Computed values

Formula & Symmetry & Case & Method & Remark & Result \\
\hline
monoclinic zirconium(IV) oxide & - & Cl$_\text{O}$-Si$_\text{Zr}$ associate, charge 0, spin 1/2, on the O site with 3 Zr at a mean 2.09 Å, about C1 symmetry, nucleus: Zr with 7 O at 2.07 to 2.27 Å, 3.18 Å from the atom with the most spin & HSE06 & hardly checked against measurements for such a metal; this charge is never the stable one; much of the isotropic part may be the PAW potential's error; the isotropic part is numerically unsure by about 3 MHz; the orbital term is left out, and may be large; the isotropic part lacks core polarization & zirconium-91 principal hyperfine coupling (smallest in magnitude) 18.0 MHz; ⁹¹Zr hyperfine interaction tensor eigenvalue of second-largest magnitude 36.4 MHz; A(⁹¹Zr) principal value (largest in magnitude) 42.9 MHz \\
OH⁻-mediated Sc–O bond cleavage in the Sc(OH)$_2$(H$_2$O)-OSi(OH)$_3$ cluster model of scandium silicate in aqueous solution & - & hydrolytic pathway, 1 M etchant, 3 added explicit waters & LC-ωPBE-D3(BJ)/SMD//B3LYP-D4 & this method missed its lab check; includes the metal's uptake of water; the metal may hold too few waters; forms with a further bridge, which can be much lower, were left out & relative Gibbs energy of the pre-reactive complex (25 °C, separated reactants as zero) -58.0 kJ mol⁻¹; ΔG(separated reactants → TS) at 25 °C for Sc–O rupture -17.5 kJ mol⁻¹; G$_{rel}$ of the product complex (25 °C, reference: infinitely separated reactants) -46.1 kJ mol⁻¹ \\
bixbyite In2O3 & Ia-3 & interstitial Si, charge +4, no free-carrier scattering & PBEsol (partly with r2SCAN force constants) + T-matrix and Boltzmann transport & the same calculation in r2SCAN missed its lab check on dopants that give free carriers; the defect's scattering is probably a little low & threshold defect concentration (10% decrease in lattice thermal conductivity κ$_{lat}$, 300 K) 1.3e+19 cm⁻³; threshold defect concentration (50% decrease in lattice thermal conductivity κ$_{lat}$, 300 K) 2.2e+20 cm⁻³ \\
Ge(100)-(2×1) slab with one OH at the same end of every dimer in a row and one H at the opposite end & - & surface Ge atom (bonded to H and 3 Ge; 1.6 Å below the adsorbate-free surface's top heavy atom) beside reacted SiH2I2 (split into H3IO2Si (with H2O2 from the slab, with no bond to the surface), H (on Ge) and I (on Ge)), 0.78 nm⁻² coverage & r2SCAN+rVV10 & other products may be lower & Ge–H bond length 1.53 Å; shortest Ge–Ge bond length 2.44 Å; d$_{max}$(Ge–Ge) 2.48 Å \\
non-polar orthorhombic (Pbcn) HfO2 with Sn on 6.25% of the cation sites & - & clamped to the polar phase's (001) plane at -2% biaxial strain, in its own lowest orientation, one quasi-random Hf30Sn2O64 cell & HSE06 on r2SCAN+rVV10 geometries & not checked against measurements & highest occupied level relative to that of the polar Pca2_1 film, aligned at the anions -0.43 eV; conduction band edge relative to that of the polar Pca21 film, with levels aligned at the anions 0.02 eV \\
the reaction RuO(EtCp)* → RuO* + (EtCp)* on Ru(10-15) & - & - & harmonic transition-state theory on rev-vdW-DF2 & this method missed its lab check on barriers; an adsorbate's ring lies on the surface, and has nearly left its metal; the barrier may be too low, as DFT didn't follow the whole path & log₁₀ of the forward rate constant k$_f$ (s⁻¹) at 200 °C 8.8; log₁₀ of the forward rate constant k$_f$ (s⁻¹) at 300 °C 9.6; log₁₀ of the forward rate constant k$_f$ (s⁻¹) at 400 °C 10.1 \\
the gas-phase dissociative ionization e⁻ + GaH(NMe2)2 → GaH(NMe2) + NMe2⁺ (rearranged) + 2 e⁻ & - & - & CCSD(T)//ωB97X-D3(BJ) & not checked against measurements & thermochemical threshold E$_{th}$(0 K) 9.05 eV \\
hafnium zirconate & Pc, #7 & C$_\text{O}$-Ga$_\text{Hf}$ associate, polar orthorhombic phase, Hf and Zr in alternate (001) planes, charge 0, spin 1/2, on the O site with 2 Hf and 1 Zr at a mean 2.11 Å, about C1 symmetry, nucleus: Zr with 7 O at 2.03 to 2.83 Å and 1 C at 2.31 Å, 2.31 Å from the atom with the most spin & DD-PBE0 on HSE06 geometries & this charge is never the stable one; the isotropic part lacks core polarization & Zr-91 spin-dipolar hyperfine constant A$_{dip}$ (A∥ = A$_{iso}$ + 2A_dip) -0.62 MHz \\
beryllium and zirconium co-doped GaN, hexagonal BN-like polymorph with planarity enforced, 8.33% and 8.33% of cation sites respectively & - & cell and ions relaxed to zero stress, single Ga$_{40}$Be$_4$Zr$_4$N$_{48}$ SQS cell & r2SCAN+rVV10 & - & effective CN of N 3.4; mean bond length around N 1.924 Å \\
HfO2 & Pca21 & La on Hf's site next to Ta on Hf's site, charge -1, spin 1/2, about C1 symmetry, nucleus: O with 1 Ta at 1.94 Å, 1 Hf at 2.05 Å and 1 La at 2.41 Å, 1.94 Å from the atom with the most spin & HSE06 & the electron may be partly the host's own & isotropic part of the ¹⁷O hyperfine tensor 2.97 MHz; A$_{dip}$(¹⁷O) (A∥ = A$_{iso}$ + 2A_dip) -3.27 MHz; C$_Q$(¹⁷O) -1.56 MHz; η 0.31; atomic spin population (Voronoi partitioning) 0.037 electrons; p-orbital spin population in the atom's PAW sphere 0.001 electrons \\
Cl/GaN(10$\bar{1}$0) with 12.2 Cl atoms nm⁻² adsorbed on the originally clean surface & - & reaction HCl(g) → Cl(surface) + 1/2 H2(g), 0.99 nm² surface cell & HSE06//r2SCAN+rVV10 & not checked against measurements; a rebuilt layer, which a real surface needn't reach & mean differential reaction energy over the range from zero to this coverage -0.24 eV \\
gas-phase protolysis Ir(acac)(CO)2 + (CH3)2NNH2 → Ir(CH3N(CH3)NH)(CO)2 + Hacac & - & Hacac: acetylacetone (enol), acac: acetylacetonate & ωB97M-V//ωB97X-D3(BJ) & this method missed its lab check on transition metals' reaction enthalpies & reaction enthalpy ΔH$_r$ (298 K) 66.9 kJ mol⁻¹; Gibbs free energy of reaction at 100 °C and 1 bar 61.4 kJ mol⁻¹; Gibbs free energy of reaction at 200 °C and 1 bar 59.9 kJ mol⁻¹; Gibbs free energy of reaction at 300 °C and 1 bar 58.3 kJ mol⁻¹; Gibbs free energy of reaction at 400 °C and 1 bar 56.8 kJ mol⁻¹ \\
adsorbate-free hexagonal-phase La$_2$O$_3$(0001) & - & ordered monolayer of C6H6O (R-OH → RO* + H*, R = phenyl, H* on a surface anion) & BEEF-vdW on rev-vdW-DF2 geometries & not checked against measurements; a small difference, which magnifies errors; at one density or more, includes a rearrangement of the surface & incremental reaction energy per added molecule (2.99 → 3.74 nm⁻², negative if exothermic) -1.6 eV; incremental reaction energy per added molecule (3.74 → 4.99 nm⁻², negative if exothermic) -0.2 eV \\
amorphous InGaZnO4 & - & O atom (bonded to 2 In, 1 Ga and 1 Zn; 3.89 Å from the defect) at an O vacancy holding one H (charge -1; as H on metal; the missing O was bonded to 2 In and 1 Zn; nearest metals In at 1.8 Å, In at 1.9 Å, Zn at 2.2 Å, Ga at 2.8 Å and Ga at 3.0 Å) & HSE06 on r2SCAN geometries & such values missed their lab check; a learned potential made the glass; the structure isn't a minimum in HSE06; it may ionize in a larger cell; metals trap two of the electrons, and in HSE06 such forms are almost never as stable as charge +1 & C_Q(¹⁷O) -3.04 MHz \\
substitutional Zn on an Hf site near the amorphous HfO$_2$/amorphous InGa$_3$Zn$_2$O$_8$ interface & - & site in the amorphous InGa$_3$Zn$_2$O$_8$ film, 0.1 Å off interface 1, CN = 6 (O) & HSE06 & one site in one model; a metastable level; includes a wider rearrangement of the stack; involves a charge at which the stack's own anions bond to each other; not converged with the cell's size; this method missed its lab check; includes rebonding & vertical charge transition level above the VBM of amorphous InGa$_3$Zn$_2$O$_8$ (charge +1 → 0) 3.44 eV; lattice relaxation energy following the vertical +1 → 0 transition 1.67 eV; mass-weighted displacement ΔQ between charge states +1 and 0 6.9 amu^½ Å \\
gaseous Fe(C16H21N) (C16H21N has SMILES CCCCN(Cc1ccc[cH-]1)C[c-]1cccc1) & - & from the crystal with space group P21/c, 4 formula units per primitive cell & rev-vdW-DF2 & - & permanent dipole moment 0.69 D; average Fe-C bond distance 2.024 Å \\
organosilicate glass (SiCOH) with 25% of the bridging O atoms replaced by CH$_2$ (Si$_{32}$C$_{16}$O$_{48}$H$_{32}$ supercell) & - & reaction Si-C + CH3OH → Si-OCH3 + H-C of one molecule with one Si-C bond, one bond chosen as representative, 1.88 Å long, coordination 2 O + 2 C at the attacked Si and 2 H + 2 Si at the leaving C, angles to the bond at that C 107°, 108°, 118° & rev-vdW-DF2 on r2SCAN+rVV10 geometries & barely checked against measurements; the glass is a bond-switching model; probably about 0.2 eV too low, to judge by coupled cluster on molecules & reaction barrier measured from the free molecule and the empty glass 1.83 eV; barrier height from the molecule's lowest-energy configuration adjacent to the bond 2.39 eV \\
polar orthorhombic (Pca21) HfO$_2$ with N on 3.12% of the anion sites and compensating vacancies on 1.56% of the O sites & - & (001) film, in-plane strain -2% (biaxial), Hf$_{32}$O$_{61}$N$_2$ cell, uniform P → −P path via the tetragonal structure & HSE06 on r2SCAN+rVV10 geometries & - & calculated energy band gap (at the transition state) 5.11 eV \\
2H-MoS2 & P63/mmc & K on Mo's site & HSE06 & not converged with the cell's size; a lower state may be missing & zero-phonon line energy E$_{ZPL}$ for capture of an electron by the defect with charge -1 0.71 eV; classical NMP barrier (e⁻ capture, initial charge state -1) 0.37 eV; free-to-bound emission peak (radiative electron capture, initial q = -1) 0.53 eV \\
Si3H8 adsorbed on Si-terminated IrSi(011) (axes b < a < c) precovered with 7.6 Cl per nm² & - & 1.57 nm² cell & RPBE//rev-vdW-DF2 & the same calculation in rev-vdW-DF2 missed its lab check on clean surfaces; an adsorbed state may be short-lived; it may split as it lands; it binds differently on the clean surface & adsorption energy difference from the bare surface (positive if weaker) -0.21 eV \\
elementary step HCOOH* → CHOH* + O* on CO-covered Ir(111) with 3.9 preadsorbed CO per nm² & - & surface cell area 1.03 nm² & RPBE//rev-vdW-DF2 & - & reverse E$_a$ relative to isolated adsorbed products 0.78 eV; transition-state energy referenced to the vapor-phase reactant 1.49 eV; E$_{TS}$(covered) − E$_{TS}$(clean), both relative to the gas phase 0.39 eV \\
ferroelectric o-phase (Pca21) Hf$_{0.5}$Zr$_{0.5}$O$_2$ (001) layer between two grounded O-terminated RuO$_2$ (100) contacts & - & 8 cation planes thick, ordered alloy, rutile RuO2 strained to fit the film, abrupt single-domain model, polarization counted from cubic fluorite, with 1 O added for each outermost cation at its top interface, polarized away from the top interface & r2SCAN+rVV10 & not checked against measurements; sensitive to spin & displacement field D in the middle of the film 28.7 μC/cm² \\
amorphous 1:2:1 indium-gallium-zinc oxide & - & O atom (neighbours Ga at 1.82 Å (which has 4 O), Ga at 1.95 Å (5 O), Ga at 1.98 Å (5 O)), quenched sample no. 8, free of defects, convolved with a 1 eV broadening function, energies calibrated on the observed peak of ZnO & r2SCAN with a full core hole & not checked against measurements; a learned potential made the glass & peak absorption cross section at the oxygen K edge (1st peak out of 4) 1.12 Mb; σ$_{peak}$ (O K-edge, 2nd of 4 peaks) 0.91 Mb; peak absorption cross section σ$_{peak}$ at the oxygen K edge (3rd peak out of 4) 0.85 Mb; oxygen K-edge X-ray absorption cross section at peak 4 of 4 0.36 Mb \\
aluminium nitride & - & C$_\text{N}$-Ca$_\text{Al}$ associate, charge 0, atom: Al with 3 N at 1.86 to 1.88 Å and 1 C at 1.94 Å, 1.9 Å from the defect & HSE06 ΔSCF on r2SCAN geometries & such values missed their lab check, which had only other elements & Al 2p BE shift vs. pristine crystal -0.14 eV \\
amorphous HfSiO4 & - & reaction Si-O + CH3OH → Si-OCH3 + H-O of one molecule with one Si-O bond, at one 1.59 Å bond picked for a low product, with the attacked Si bonded to 4 O, and the leaving O to 1 Si and 1 Hf at an angle of 103° to the bond & PBE0-D3(BJ) on r2SCAN+rVV10 geometries & barely checked against measurements; a learned potential made the glass; probably about 0.2 eV too low, to judge by coupled cluster on molecules; the search is unsure in glasses with a metal; leaves out any barrier to the bond's final parting & reaction barrier measured from the free molecule and the empty glass 0.82 eV \\
potassium-substituted perovskite CaTiO$_3$ with 1 O vacancy, 2 K for Ca per 8 formula units & - & cell relaxed to zero stress, most favorable configuration found, in space group Pm, pseudocubic coordinate system with a ≤ b ≤ c & r2SCAN+rVV10 & this method missed its lab check; the perovskite cell's tilts and polarity may come from its cation order; the cell is polar, so this may be a frozen ferroelectric's response & polar soft-mode frequency ω$_{SM}$ along a 55 cm-1; ω$_{soft}$ (E ∥ b) 96 cm-1; wavenumber of the soft transverse optical phonon polarised along c 73 cm-1; fractional soft-mode contribution to ε$_{ion}$ along a 0.91; ratio of the soft-mode dielectric strength to the ionic permittivity along b 0.37; fraction of the c-axis ionic permittivity due to the soft mode 0.39 \\
H-precovered In$_{0.25}$Ga$_{0.75}$N(0001) & - & reaction H* + H* → H2(g) (recombinative desorption) at two neighbouring top atoms (Ga-H and Ga-H), θ(H) = 3/4, in-plane cell area 1.11 nm² & r2SCAN+rVV10 & one random arrangement of the alloy & R(H-H) in the transition-state geometry, new bond 0.78 Å; transition-state interatomic distance of the Ga–H bond broken in the reaction, smaller of two values 2.45 Å; TS bond length of the longer of the two Ga–H bonds that are cleaved 2.47 Å; lower bound on the TS imaginary frequency 391 cm-1 \\
gas-phase dissociation ScH(OiPr)2⁻ → ScH(OiPr)⁻ + OiPr & - & - & ωB97M-V//ωB97X-D3(BJ) & not checked against measurements & E$_{diss}$ at 0 K 4.80 eV \\
Cl:Si$_{0.5}$Ge$_{0.5}$(100)-(2×1) with both atoms of every dimer singly Cl-terminated & - & surface Cl atom (bonded to Al of the adsorbate; 0.4 Å below the adsorbate-free surface's top heavy atom) beside reacted AlMe2Cl (split into CH3AlCl2 (with Cl from the slab, on Cl) and CH3 (on Si)), 0.82 nm⁻² coverage & HSE06 ΔSCF on r2SCAN+rVV10 geometries & its lab check passed, but had no case like this; one random arrangement of the alloy; other products may be lower & BE(Cl 2p3/2) relative to E$_{vac}$ of the surface prior to adsorption (single-line experimental calibration) 204.14 eV \\
clean (100) surface of TiN & - & surface Ti atom (bonded to 5 N, and to I of the adsorbate; level with the adsorbate-free surface's top heavy atom; one of 4 alike) beside intact adsorbed SiI4, 0.86 nm⁻² coverage & PBEsol ΔSCF on r2SCAN+rVV10 geometries & its lab check passed, but had no case like this; partly dissociated, with a bond stretched by over 18%; its calibration, in a metal, may not carry over; at best metastable, as a reacted form is lower & Ti 2p3/2 core-level binding energy (CLBE, Fermi-level reference, aligned to one measured peak) 455.02 eV \\
Si–O bond-breaking reaction of H$_3$PO$_4$ with the gallium silicate cluster Si(OH)$_3$-OGa(OH)$_2$(H$_2$O) in water & - & associative pathway, 3 additional explicit waters, etchant concentration 1 mol/L & ωB97M-V/SMD//B3LYP-D4 & this method missed its lab check; the metal has fewer neighbors than in many solids, so may react far more easily than its film; the metal may hold too few waters; forms with a further bridge, which can be much lower, were left out & implicit solvation contribution to the free energy barrier at 25 °C -26.7 kJ mol⁻¹; ΔZPVE term in ΔG‡ (25 °C) -1.8 kJ mol⁻¹; thermal enthalpy contribution to ΔG‡ at 25 °C -2.6 kJ mol⁻¹; activation entropy term −TΔS‡ at 25 °C 6.5 kJ mol⁻¹ \\
surface step Al(CH$_3$)$_2$Cl$_2$* + RuCl(CO)$_3$* → Ru(CH$_3$)Cl(CO)$_3$* + Al(CH$_3$)Cl$_2$* on the Al/Ru-terminated (110) face of RuAl & - & - & rev-vdW-DF2 & the barrier may be far too high, as the path may not begin at the reactant's lowest pose; the path may not begin at the reactant's pose & length of the breaking Al-C bond in the transition state 2.22 Å; r(C···Ru) of the newly forming bond in the transition structure 2.48 Å; ν$_{imag}$ of the transition state (magnitude, slab frozen) 292 cm-1; total net Bader charge of the adsorbed species in the TS geometry -2.44 e; ZPE difference between transition state and initial state 0.05 eV \\